DFT results

Ge2GaSb3Te4Se4 in No. 8 / PET-OMAD-S (machine-learned potential) / average volume per atom 27.3 Å³ per atom
BaCaLuAsO6 in No. 216 / HSE06@PBE / computed Eg 4.84 eV
Sr3ReH7 in No. 194, -1.5% uniaxial strain along [0001] / PBEsol / mean strain normal to the load axis 0.419 %
HfTe2 in No. 164, -3% uniaxial strain along [1-100] / PBE+D3(BJ) / average volume per atom 28.0 Å³ per atom
ordered Al0.5Ga0.5F3 in No. 148, +0.75% biaxial strain in the (0001) plane / MACE-MPA-0 (machine-learned potential) / strain-induced change in total energy 0.182 meV per atom / direction-averaged in-plane stress σip (positive for tension) 0.318 GPa
V13Co3 in No. 123 / MACE-MPA-0 (machine-learned potential) / heat of formation -0.09 eV atom⁻¹
Ge2N2O in No. 44, -3% uniaxial strain along [010] / PBE / strain-induced change in total energy 6.019 meV per atom / axial stress under uniaxial loading (tensile positive) -4.395 GPa
LiBiZr2O6 in R3 / MACE-MPA-0 (machine-learned potential) / average volume per atom 13.9 Å³ per atom